Computed values

## gas-phase pre-insertion complex of BCl3 and SiHCl leading to BCl2SiHCl2, in the singlet electronic state
ωB97X-D3(BJ) results
B-Cl internuclear distance for the bond broken in going from reactants to products: 1.95 Å
MBO of the B–Cl bond that breaks in the reaction: 0.78
B–Si distance (bond formed in the reaction): 2.52 Å
Mayer bond order (MBO) of the B–Si bond created during the reaction: 0.17
Si–Cl distance (bond formed in the reaction): 2.29 Å
Mayer bond order (MBO) of the Si–Cl bond created during the reaction: 0.69

## pre-reactive complex for gas-phase ligand exchange between SnHCl and BH3 to form SnH2 and BH2Cl, in the singlet electronic state
ωB97X-D3(BJ) results
B–Cl distance (bond formed in the reaction): 3.68 Å
Mayer bond order (MBO) of the B–Cl bond created during the reaction: 0.02